r2SCAN gives orthorhombic K2O2 (space group Cmce) a net magnetization of 0.00 μB per atom.